- tetragonal LuPdAu in I4mm, #107: r2SCAN formation enthalpy -0.9 eV per atom
- SrPd2AuGa2 in Imma: r2SCAN formation enthalpy -0.7 eV per atom
- U2Ir3Si5 in Ibam: r2SCAN formation enthalpy -0.9 eV per atom
- monoclinic NdCuPdO4 in C2/c, #15: PBE formation enthalpy -1.6 eV per atom
- trigonal Lu2O2Te in P-3m1, #164: r²SCAN+rVV10 formation enthalpy -3.1 eV per atom
- monoclinic Sr2Cu3O6 in C2/m, #12: PBE formation enthalpy -1.4 eV per atom
- monoclinic Na2NiCo2S4 in C2/m, #12: r²SCAN+rVV10 formation enthalpy -0.6 eV per atom
- Rb2Ni3O4 in Fddd: r²SCAN+rVV10 formation enthalpy -1.3 eV per atom
- Al2B2P2O11 in Cm: PBE formation enthalpy -2.5 eV per atom
- tetragonal Ti2Os4GeAs in P4/mmm, #123: r2SCAN formation enthalpy -0.2 eV per atom
- Hf4Mo3Al5 in P-6m2: r2SCAN formation enthalpy -0.4 eV per atom
- monoclinic Sc2ZrAs2Se2 in P21/m, #11: r²SCAN+rVV10 formation enthalpy -1.6 eV per atom
- rhombohedral Ho3IO8 in R-3m, #166: PBE formation enthalpy -2.3 eV per atom
- Ca3LaN3 in Pm-3m: r2SCAN formation enthalpy -1.0 eV per atom
- tetragonal Ta2OsIr in I4/mmm, #139: PBE formation enthalpy -0.4 eV per atom
- trigonal CdHfN2 in P3m1, #156: r²SCAN+rVV10 formation enthalpy -1.0 eV per atom
- Ta5VP2 in C2: r2SCAN formation enthalpy -0.6 eV per atom
- tetragonal Zr2Co2In in P4/mbm, #127, non-spin-polarized: r2SCAN formation enthalpy -0.3 eV per atom
- trigonal NaCuNiF6 in P-31c, #163: r²SCAN+U formation enthalpy -2.2 eV per atom
- orthorhombic ScFe6Al6 in Immm, #71: r2SCAN formation enthalpy -0.3 eV per atom
- RbHgCl3 in P63/mmc: r²SCAN+rVV10 formation enthalpy -1.4 eV per atom
- RbSrBi in P4/nmm: HSE06 formation enthalpy -0.8 eV per atom
- rhombohedral Cd3Mn2O5 in R-3m, #166: r²SCAN+U formation enthalpy -1.6 eV per atom
- orthorhombic SrCdSiS4 in Ama2, #40: PBE formation enthalpy -1.1 eV per atom